Computed values

| Formula | System | Method | Remark | Lower bound on the orders of magnitude by which uptake is faster on Co(0001) than on SiO2 at 350 °C | Upper bound for the uptake rate on Co(0001) relative to that on SiO2, as log10, at 350 °C |
|---|---|---|---|---|---|
| clean (0001) surface of cobalt in comparison with amorphous SiO2 bearing 4.1 OH per square nanometer | initial uptake of HfCl4 after the inhibitor acetylacetone (enol) (100 Pa; a layer with a one-molecule gap in each cell wherever it stays), partial pressure of the precursor: 10 Pa | transition-state theory on rev-vdW-DF2//r²SCAN+rVV10 (no better than guessing on published processes) | this method missed its lab check on sticking probabilities; first steps on ideal surfaces, not a film's selectivity; one patch of a glass that a learned potential made; the limits are for a further step that takes 1 s or no time; the slab has a lower form; this approach missed its lab check on selectivity; uptake on Co(0001) may be too high | -1.5 | 1.0 |